{"compound": "Ba1 Cr1 Sb2", "space_group": "No. 139", "system": "-2.25% [001] uniaxial strain", "method": "DFT (PBEsol)", "⟨ε_⊥⟩ [%]": 0.862}
{"compound": "Mn2Fe2PtNi5", "space_group": "P4mm", "system": "-1% uniaxial strain along [001]", "method": "DFT (PBE)", "⟨ε_⊥⟩ [%]": 0.450}